First-principles data

At the r2SCAN with semicore states level, a Ga atom (bonded to 4 O at 1.81 to 1.89 Å) in amorphous InGaZnO4 of low density (5.53 g/cm³) (defect-free, quenched sample 7) (remark: such values missed their lab check; a learned potential made the glass) shows a ⁷¹Ga C_Q of -15.3 MHz.